First-principles data

Formula  Symmetry  Theory  Remark  Formation energy per atom [eV/atom]
PtGa$_2$S$_4$  C2/m, monoclinic  PET-OMat-S (machine-learned potential)  doubtful: it includes the strain energy of another functional's geometry  -0.44
NaSrScF$_6$  P312, trigonal  MS-PBEl  -  -3.63
InGa$_2$P$_3$  P6$_3$mc, hexagonal  PET-OMAD-S (machine-learned potential)  -  -0.30
Sr$_2$Sb$_2$O$_2$S$_3$  C2/m, monoclinic  DFT-PBEsol  -  -1.60